First-principles data

Ge(SeO3)2 (Pa-3, cubic), substitutional F on the O site (FO) by HSE06 hybrid DFT -> E(+1/0) - E_VBM 2.76 eV, E_CBM - E(+1/0) 2.33 eV, E(0/−1) - E_VBM 4.13 eV, E_CBM - E(0/−1) 0.96 eV
Sr3W2O9 (C2/c, monoclinic), substitutional Nb on the W site (NbW) by HSE06 hybrid DFT -> E(+2/+1) - E_VBM 0.66 eV, E_CBM - E(+2/+1) 3.64 eV, E(+1/−1) - E_VBM 0.96 eV, E_CBM - E(+1/−1) 3.34 eV